{"formula": "Ru2PtAl3", "sg": "P4/mmm", "xc": "DFT (PBEsol)", "elastic stiffness constant C33 [GPa]": 366.3, "elastic stiffness constant C44 [GPa]": 111.3, "Drude plasma energy ħω_p averaged over directions [eV]": 5.440, "Drude ħω_p (ab-plane component) [eV]": 5.934, "Drude ħω_p (c-axis component) [eV]": 4.286, "(ρλ)_avg over directions [10⁻¹⁶ Ω m²]": 11.12}
{"formula": "trigonal PdNiIn3", "sg": "P3m1", "xc": "DFT (PBEsol)", "elastic stiffness constant C33 [GPa]": 217.3, "elastic stiffness constant C44 [GPa]": 52.24, "Drude plasma energy ħω_p averaged over directions [eV]": 5.345, "Drude ħω_p (ab-plane component) [eV]": 5.732, "Drude ħω_p (c-axis component) [eV]": 4.472, "(ρλ)_avg over directions [10⁻¹⁶ Ω m²]": 14.63}
{"formula": "tetragonal NaAgCdSnS4", "sg": "I-4", "xc": "DFT (PBEsol)", "elastic stiffness constant C33 [GPa]": 66.87, "elastic stiffness constant C44 [GPa]": 15.32, "Poisson's ratio from the Hill-averaged bulk and shear moduli": 0.378, "isotropic aggregate V_P [km/s]": 3.963, "transverse sound velocity v_t of the polycrystalline aggregate [km/s]": 1.758, "Debye temperature Θ_D from the average sound velocity [K]": 202.2}
{"formula": "trigonal Li3F2Cl", "sg": "P-3m1", "xc": "WC", "elastic stiffness constant C33 [GPa]": 89.39, "elastic stiffness constant C44 [GPa]": 27.20, "Poisson's ratio from the Hill-averaged bulk and shear moduli": 0.301, "isotropic aggregate V_P [km/s]": 5.681, "transverse sound velocity v_t of the polycrystalline aggregate [km/s]": 3.032, "Debye temperature Θ_D from the average sound velocity [K]": 454.0}